First-principles data

Formula, Space group, System, Functional, Volume [Å³ per atom]
NiCoPdPt3Si3Ge3, "P1, #1", "superlattice, 2/2 stacking", r2SCAN, 14.2
Al2NbTi, "P4/mmm, #123", "superlattice, 1/1 stacking", PBEsol, 16.1